Simulation summary

crystal  symmetry  system  theory  result
BrH₄N₂Na₃  P1̄, No. 2  -  HSE06+D3  atomic volume 12.9 A^3/atom
Y2Zr3O9  P1  -  r2SCAN meta-GGA  mass per unit volume 5.61 g/cm3; signed distance to the hull of all other phases (positive above) 26 meV atom⁻¹; E_coh 7.43 eV atom⁻¹
InPrSn₂  P4/mmm, No. 123  -  PBEsol, quasi-harmonic to first order  average linear thermal expansion coefficient at 300 K (PBEsol) 16.2 10⁻⁶/K; average linear thermal expansion coefficient from 300 to 1000 K calculated with PBEsol 16.6 10⁻⁶/K; average Grüneisen parameter at 300 K (PBEsol) 1.92; (∂P/∂T)_V at 300 K from PBEsol 3.04 MPa/K
Cu₂MoSe₄  I4̄2m, No. 121  -  r2SCAN, averaged at 300 K  mean hole effective mass m_h* 0.94 m_e
YZnGa  P63mc  -  phonons alone in PBEsol, at 300 K  300 K mean free path of conduction electrons 25.1 nm
LaO₃Y  R3c, No. 161  temperature: 300  Boltzmann equation in PET-MAD, on a structure that the potential relaxed and DFT didn't  direction-averaged lattice thermal conductivity at 300 K from the phonon BTE with a machine-learning interatomic potential 7.36 W/(m K); lattice thermal conductivity along the most conductive direction at 300 K from the Boltzmann transport equation with a machine-learned potential 7.54 W/(m K); lattice thermal conductivity along the least conductive direction at 300 K (BTE, machine-learned potential) 6.99 W/(m K); highest-to-lowest directional ratio of lattice thermal conductivity κ_l at 300 K obtained by solving the BTE with a machine learning potential (MLP) 1.08; directionally averaged lattice thermal conductivity κ_L of the isotopically pure crystal at 300 K from the phonon BTE with an ML potential 7.36 W/(m K); mean relative phonon linewidth at 300 K (BTE, machine-learning potential) 2.3 %
RbLiSnO2  C2/m  -  r2SCAN meta-GGA  effective hole mass m_h* along the direction of largest mass 4.14 m_e; splitting between the top two valence bands at the VBM 0.41 eV; closest approach in energy of the next band to the lowest conduction band in the vicinity of the CBM 0.94 eV; smallest energy separation to the next band among states near the valence band maximum 0.09 eV; r2SCAN conduction-band effective mass along the lightest intralayer direction 0.67 m_e; r2SCAN in-plane m*_e,max/m*_e,min 1.1
Pb₄SeTe₃  Pm3̄m, No. 221  -  r2SCAN+rVV10  mass per unit volume 8.12 g/cm3; signed distance to the hull of all other phases (positive above) 26 meV atom⁻¹; E_coh 3.34 eV atom⁻¹
K₂PPt  Cmcm, No. 63  -  r2SCAN+rVV10  formation energy per atom -0.57 eV atom⁻¹
Th2In  P63/mmc  -  r2SCAN meta-GGA  mass per unit volume 10.54 g/cm3; E_coh 4.99 eV atom⁻¹; DOS(E_F) 1.448 per eV per atom
AsGeRb  P6₃mc, No. 186  -  r2SCAN meta-GGA  net spin moment 0.00 μB/atom
TiP2S6  R3  -  HSE06 hybrid DFT  calculated E_g^dir 2.21 eV
I₄In₃Tl  Pm, No. 6  -  r2SCAN+rVV10  electron effective mass 0.26 m_e
Ag₃ClCs₂  P321, No. 150  spin polarisation off  vdW-DF3-opt2  atomic volume 35.3 A^3/atom
CsH₄In  R3m, No. 160  start: r²SCAN  G₀W₀@r2SCAN  minimum direct G0W0 band gap (r2SCAN starting point) 7.40 eV; difference between the direct and fundamental band gaps (G0W0 from r2SCAN) 0.21 eV
Li2Sr2MoN4  P-1  gap: HSE06, wavelength: 589, thickness: 500  PBEsol with independent particles and HSE06's gap  spread of the absorption onset energy E_onset between polarisations 0.44 eV; optical absorption coefficient α at 589 nm 0.00 per μm; photovoltaic efficiency limit for an absorber thickness of 500 nm 6.3 %; high-frequency dielectric constant ε_∞ in the independent-particle approximation 4.94